crystal; symmetry; system; method; remark; result; measured
trigonal SnGe7C4; P3m1, #156; -; AM05; -; DOS near EF (about ±0.4 eV) 0.144 states/eV per atom; -
tetragonal NiRu3Si2; P-4m2, #115; -; DFT-HSE06; -; enthalpy of formation -0.24 eV per atom; -
tetragonal PdMoZr2; P4/mmm, #123; -; DFT-PBEsol; -; minimum optical phonon frequency ω_min at the Γ point (imaginary modes negative) 96.92 cm⁻¹; -
trigonal ZrTi3C2As2; P3m1, #156; in the Ti3TaC2As2 lattice; HSEsol+SOC; -; DOS near EF (about ±0.2 eV) 0.509 states/eV per atom; -
tetragonal Ni2Al; I4/mmm, #139; -; DFT-HSE06; -; computed band-gap energy 0.00 eV; -
Y3Zn2CdIn6; C2/m; -; LDA (VWN); -; DOS near EF (about ±0.4 eV) 0.388 states/eV per atom; -
KZn2Cd2As3; R-3m; -; DFT-PBEsol; -; "c33 57.45 GPa; c44 17.57 GPa; Voigt-Reuss-Hill Poisson ratio ν_VRH 0.323; aggregate compressional wave velocity VP 3.388 km/s; S-wave velocity of the polycrystalline material 1.731 km/s; θD from elastic constants 200.8 K"; -
tetragonal CrTa3; P4/mmm, #123; (100) biaxial strain, ε = -1%; DFT-PBEsol; -; "DOS near EF (about ±0.2 eV) 1.191 states/eV per atom; average electron speed at the Fermi level 4.611 10⁵ m/s; strain energy per atom 2.686 meV per atom; average of the two in-plane principal stresses (tension taken as positive) -2.686 GPa"; -
alpha-GeTe; R3m; at 1.5 GPa; DFT-r2SCAN; without LO-TO splitting; top zone-centre optical mode 149 cm⁻¹; GeTe (rhombohedral, R3m) at ambient pressure: highest zone-centre phonon = 122 cm⁻¹ (A1 mode, Raman)
tetragonal AuNiRh4; P4/mmm, #123; -; r²SCAN-L; -; enthalpy of formation 0.10 eV per atom; -
RbLiGeF6; P312; -; PET-MAD-S 1.6 (machine-learned potential); -; "c44 16.23 GPa; Voigt-Reuss-Hill Poisson ratio ν_VRH 0.291; aggregate compressional wave velocity VP 3.928 km/s; S-wave velocity of the polycrystalline material 2.132 km/s; θD from elastic constants 284.9 K"; -
omega-Zr; -; -; SevenNet-0 (machine-learned potential); without LO-TO splitting; top zone-centre optical mode 101 cm⁻¹; -